First-principles data

- Mg2(SO3)(SO4) (P-1, no. 2): r2SCAN meta-GGA ωLO,max 1300 cm^-1
- Ba2SiSe4 (P21/m, no. 11): r2SCAN and r2SCAN+rVV10 ωLO,max 451 cm^-1
- Ba2Gd(BO3)2Cl (P21/m, no. 11): r2SCAN and HSE06 ωLO,max 1402 cm^-1
- TaSbO5 (C2/c, no. 15): r2SCAN meta-GGA ωLO,max 985 cm^-1